ordered Ga<sub>0.5</sub>Al<sub>0.5</sub>P<sub>0.5</sub>As<sub>0.5</sub> (P3m1); PET-OMAD-S (machine-learned potential); E<sub>f</sub> -0.43 eV per atom